Computed values

When CuGeZr [#194] is calculated with hybrid DFT (HSE06), the computed band gap is 0.0 eV. We ran hybrid DFT (HSE06) on AlB2GaP4 [#6] (-1.6% biaxial strain in the (100) plane) and found that its computed smallest direct gap is 1.072 eV, its elastic strain energy is 7.381 meV/atom and its mean in-plane stress σ∥ (positive = tensile) is -4.772 GPa.